Calculated properties

Calculations on Ca3Sm2PuN6 in C2/m with r2SCAN yield a sizes of spin moments without 4f moments (with spin-orbit coupling, Pu) of 2.08 μB and a net spin moment without 4f moments (with spin-orbit coupling) of 1.90 μB per formula unit.
Calculations on NpHo2Rb2Se6 in C2/m with r²SCAN+rVV10 yield a sizes of spin moments without 4f moments (with spin-orbit coupling, Np) of 2.88 μB.
Calculations on NpEr3K3S8 in R-3m with r²SCAN+rVV10 yield a sizes of spin moments without 4f moments (with spin-orbit coupling, Np) of 2.77 μB.
Calculations on K3Ho3NpS8 in R-3m with r²SCAN+rVV10 yield a sizes of spin moments without 4f moments (with spin-orbit coupling, Np) of 2.77 μB.